First-principles data

With PBEsol, we obtain for Nb3Mo in #123 a density of states within about 0.4 eV of the Fermi level of 1.095 states/eV per atom.
With HSE03, we obtain for Ru substituting for Ni (site 1 of 2) in La4Ni3O8 in I4/mmm (1 in 6) a density of states within about 0.4 eV of the Fermi level of 0.079 states/eV per atom, a spin polarisation near the Fermi level of 0.25 %, a net spin moment of the cell of 6 μB and a largest spin moment on one atom of 1.261 μB.
Calculations on a neutral In-on-Al antisite in InGa3Al2P6 in C2 (36-atom cell) with r²SCAN yield a mean outward shift of the defect site's first shell of neighbours of 0.141 Å and a largest shift of a host atom of 0.145 Å.
Calculations on Ag4Ga4TeSSe6 in P1 with LDA yield a density of states within about 0.4 eV of the Fermi level of 0.187 states/eV per atom.
With LDA, we obtain for Te on the Cl site (TeCl) (4-fold site) in KCl3 in #2 (1 in 24) (remark: doubtful: it includes the strain energy of another functional's geometry) a substitution energy of 1.11 eV.
Calculations on Ta3Mo in #225 with TPSS yield a density of states within about 0.4 eV of the Fermi level of 1.108 states/eV per atom.
Calculations on GdPd2SiGe in #63 with SevenNet-0 (machine-learned potential) yield a volume of 18.2 Å³/atom.
With WC, we obtain for HfZrGe2O8 in Imm2 a computed band gap of 2.03 eV.
Calculations on BaCo2P4 in #139 with SG4 yield a volume of 16.6 Å³/atom.
Calculations on a two-dimensional structure of AlPSiS in #156 (1 layer) with LDA (remark: doubtful) yield an ionization energy of 6.46 eV.
Calculations on a neutral Mg vacancy (4-fold site) in Mg5Ga4Al4 in P-1 (26-atom cell, from the pure elements) with HSE06 (remark: doubtful: it includes the strain energy of another functional's geometry) yield a defect formation energy of 1.20 eV.
With SevenNet-0 (machine-learned potential), we obtain for Be on the Ga site (BeGa) in cubic GaSb (1 in 16) a substitution energy of 0.35 eV.
With PET-OMAD-S (machine-learned potential), we obtain for the (001) surface of Sc2Te3 in Fddd (6.1 Å film) a surface energy of 0.44 J/m2.
With r²SCAN, we obtain for Sn substituting for Si in Ge9Si in I-4 (1 in 4) a lattice constant a of 8.970 Å, a lattice constant c of 5.676 Å, a mean distance from the doped site to its 4 nearest neighbours of 2.591 Å and a change in volume per atom of 1.550 %.
With HISS, we obtain for Ba2OHI (100) in #12 (6.1 Å film) a computed smallest direct gap of 4.404 eV.
With r²SCAN, we obtain for Au2Ag3 in #12 a volume of 17.4 Å³/atom.